DFT results

* Al2Ca (Fd-3m, cubic), one extra Ca atom, having taken the site of one Al, which it pushed off: PBEsol + dilute-defect thermodynamics (remark: not checked against measurements) effective defect formation energy in the stoichiometric compound at low temperature 4.08 eV